First-principles data

Formula	Symmetry	System	Method	Remark	Result
SiSn(100) surface	Pmm2, #25	film thickness: 6.3 Å, termination: H	PBEsol	-	ionization energy 4.65 eV
Sn2Ni2TiHf	Pmn2_1, #31	-	PBE	without LO-TO splitting	maximum zone-center phonon frequency (no LO-TO splitting) 257 cm⁻¹
ZrHf3O8	Pmm2, #25	neutral oxygen vacancy (site 3 of 6), pure-element reservoirs, 24-atom supercell	PBE	doubtful: it includes the strain energy of another functional's geometry	defect formation enthalpy ΔH_f 5.89 eV
BN	Fmm2	sheet, 1 layer	rev-vdW-DF2	-	m_h* (harmonic average over directions) 0.645 m_0